Calculated properties

A neutral Pt vacancy (next to 10 Pt and 2 Rh) in Rh2Pt7 [P-31m] (27-atom cell) was studied in r2SCAN, where its average outward relaxation of the first-neighbor shell around the defect equals -0.070 Å and its maximum host-atom displacement Δr_max equals 0.084 Å.

A neutral vacant yttrium site in YRh4CuGa2 [P4/mmm, tetragonal] (32-atom cell) was studied in r2SCAN, where its average outward relaxation of the first-neighbor shell around the defect equals -0.103 Å and its maximum host-atom displacement Δr_max equals 0.114 Å.

A neutral vacant iridium site (next to 6 La and 1 Rh) in La6RuIr2Rh [R3, rhombohedral] (30-atom cell) was studied in r2SCAN, where its average outward relaxation of the first-neighbor shell around the defect equals 0.058 Å and its maximum host-atom displacement Δr_max equals 0.127 Å.

A neutral Cu-on-Sn antisite (5-fold site) in Au2CuSn4 [C2/m] (28-atom cell) was studied in r2SCAN, where its average outward relaxation of the first-neighbor shell around the defect equals -0.072 Å and its maximum host-atom displacement Δr_max equals 0.194 Å.

Within r2SCAN, a neutral F vacancy (5-fold site) in Rb3NaBe2F8 [P-3m1] (28-atom cell) is found to have an average outward relaxation of the first-neighbor shell around the defect of 0.085 Å and a maximum host-atom displacement Δr_max of 0.394 Å.

A neutral Zr vacancy in Y2ZrN3 [I4/mmm] (30-atom cell) was studied in r2SCAN, where its average outward relaxation of the first-neighbor shell around the defect equals 0.257 Å and its maximum host-atom displacement Δr_max equals 0.287 Å.

A neutral vacant copper site (site 2 of 7) in Pd2Cu13 [P-1, triclinic] (30-atom cell) was studied in r2SCAN, where its average outward relaxation of the first-neighbor shell around the defect equals -0.022 Å and its maximum host-atom displacement Δr_max equals 0.099 Å.

A neutral vacant oxygen site (site 2 of 4) in Ti3SiO8 [P2/m, monoclinic] (48-atom cell) was studied in r2SCAN, where its average outward relaxation of the first-neighbor shell around the defect equals 0.252 Å and its maximum host-atom displacement Δr_max equals 0.266 Å.

Within r2SCAN, a neutral vacant iodine site in Ca4N2ClI [R-3m, rhombohedral] (32-atom cell) is found to have an average outward relaxation of the first-neighbor shell around the defect of -0.031 Å and a maximum host-atom displacement Δr_max of 0.031 Å.

A neutral hafnium-on-aluminum antisite defect in Hf2IrAl3 [R-3m, rhombohedral] (24-atom cell) was studied in r2SCAN, where its average outward relaxation of the first-neighbor shell around the defect equals 0.060 Å and its maximum host-atom displacement Δr_max equals 0.143 Å.

A neutral indium-on-barium antisite defect in Ba2Ag4InSn3 [P-4m2, tetragonal] (30-atom cell) was studied in r2SCAN, where its average outward relaxation of the first-neighbor shell around the defect equals -0.020 Å and its maximum host-atom displacement Δr_max equals 0.103 Å.

Within r2SCAN, a neutral vacant indium site (site 1 of 3) in ordered Sc0.4In0.6N [R3m, rhombohedral] (30-atom cell) is found to have an average outward relaxation of the first-neighbor shell around the defect of 0.275 Å and a maximum host-atom displacement Δr_max of 0.306 Å.

A neutral cesium-on-gold antisite defect in Cs2AuCuSe2 [C2/m, monoclinic] (36-atom cell) was studied in PBEsol, where its average outward relaxation of the first-neighbor shell around the defect equals 0.156 Å and its maximum host-atom displacement Δr_max equals 0.983 Å.

Within r2SCAN, a neutral vacant aluminum site in Rh3Zn2Al [Cmmm, orthorhombic] (36-atom cell) is found to have an average outward relaxation of the first-neighbor shell around the defect of -0.030 Å and a maximum host-atom displacement Δr_max of 0.043 Å.

Within HSE06, a neutral vacant sulfur site (site 1 of 3) in BaMgSiS4 [P21/m, monoclinic] (28-atom cell) is found to have an average outward relaxation of the first-neighbor shell around the defect of -0.259 Å and a maximum host-atom displacement Δr_max of 0.419 Å.

Within r2SCAN, a neutral vacant germanium site (next to 1 Ge, 1 Si and 2 Sn) in ordered Sn0.3Ge0.3Si0.4 [Cm, monoclinic] (30-atom cell) is found to have an average outward relaxation of the first-neighbor shell around the defect of -0.368 Å and a maximum host-atom displacement Δr_max of 0.488 Å.

Within HSE06, a neutral vacant selenium site in Cd4SSe2Te [Amm2, orthorhombic] (32-atom cell) is found to have an average outward relaxation of the first-neighbor shell around the defect of -0.209 Å and a maximum host-atom displacement Δr_max of 0.812 Å.

A neutral O vacancy (next to 3 Ga and 1 Zn) in MgZnGa4O8 [C2/m] (28-atom cell) was studied in r2SCAN, where its average outward relaxation of the first-neighbor shell around the defect equals -0.048 Å and its maximum host-atom displacement Δr_max equals 0.232 Å.

A neutral vacant nickel site (next to 6 Ir and 6 Ni) in Ir4Ni5 [I4/mmm, tetragonal] (27-atom cell) was studied in r2SCAN, where its average outward relaxation of the first-neighbor shell around the defect equals -0.018 Å and its maximum host-atom displacement Δr_max equals 0.036 Å.

A neutral Zr-on-Co antisite in Hf2Zr2Co2In5 [P2/m] (33-atom cell) was studied in r2SCAN, where its average outward relaxation of the first-neighbor shell around the defect equals 0.133 Å and its maximum host-atom displacement Δr_max equals 0.197 Å.

A neutral vacant lutetium site in LuScB2O6 [R-3, rhombohedral] (40-atom cell) was studied in r2SCAN, where its average outward relaxation of the first-neighbor shell around the defect equals 0.134 Å and its maximum host-atom displacement Δr_max equals 0.138 Å.

Within r2SCAN, a neutral vacant nitrogen site (site 3 of 4) in TaNb4CN4 [I4mm, tetragonal] (50-atom cell) is found to have an average outward relaxation of the first-neighbor shell around the defect of -0.153 Å and a maximum host-atom displacement Δr_max of 0.390 Å.

A neutral tantalum-on-molybdenum antisite defect in TaNb6MoC4 [P3m1, trigonal] (48-atom cell) was studied in r2SCAN, where its average outward relaxation of the first-neighbor shell around the defect equals 0.011 Å and its maximum host-atom displacement Δr_max equals 0.024 Å.

Within r2SCAN, a neutral vacant nitrogen site in Zr2TiMo3N6 [P312, trigonal] (36-atom cell) is found to have an average outward relaxation of the first-neighbor shell around the defect of 0.053 Å.